PBE predicts that HfTi3O8 in C2/m (+1.2% shear strain between [001] and [010]) (remark: doubtful) has an electron effective mass of 0.97 m_0. PBE predicts that ordered Ba0.5Sr0.5TiO3 in Pm (biaxially strained by +2.4% in the (001) plane) has an electron effective mass of 0.66 m_0. GFN1-xTB (tight binding) gives 4H-Si in P6_3/mmc (biaxially strained by +2% in the (11-20) plane) an electron effective mass of 0.38 m_0. When unstrained Si (phase not stated) is measured, the electron mass is 0.19 m_e (light electrons (smaller of two masses)). LAK gives SnZr2HfO8 in P-4m2 an electron effective mass of 0.50 m_0. r2SCAN+SOC predicts that cubic SrSnO3 in Pm-3m (at 16 GPa) has an electron effective mass of 0.27 m_0. r²SCAN gives Hf3ZrO8 in Amm2 an electron effective mass of 0.95 m_0. PBEsol gives ordered In0.75Al0.25N in Pm (uniaxially strained by -2% along [100]) an electron effective mass of 0.08 m_0. LDA+U gives CdSnO2 in P4mm (fixed SnZnO2 cell) an electron effective mass of 0.33 m_0. LDA gives TaAgO3 in R-3c (uniaxially strained by +3% along [1-100]) (remark: doubtful) an electron effective mass of 0.44 m_0. r²SCAN gives rhombohedral FeBiO3 in R3c an electron effective mass of 3.42 m_0. PBE gives Hf3SrBa2O9 in P4/mmm an electron effective mass of 0.49 m_0. SCAN gives ordered Al0.75In0.25Sb0.5As0.5 in Pmm2 an electron effective mass of 0.11 m_0.